[r2SCAN+rVV10] SrGd2O4(001) (Pnma) on a C(110) (Fd-3m) substrate: shortest nearest-neighbor distance across the interface = 1.41 Å
[r2SCAN+rVV10] PtAl(100) (P213) on an AgInS2(110) (I-42d) substrate: shortest nearest-neighbor distance across the interface = 2.29 Å, interface dipole = -0.75 eV
[r2SCAN+rVV10] Fe2B(001) (I4/mcm) on a TeO3(01-12) (R-3c) substrate: shortest nearest-neighbor distance across the interface = 1.34 Å, interface dipole = -2.41 eV
[r2SCAN+rVV10] Fm-3m ThN(110) on Aem2 Bi2TeO5(100): shortest nearest-neighbor distance across the interface = 2.13 Å, interface dipole = -0.84 eV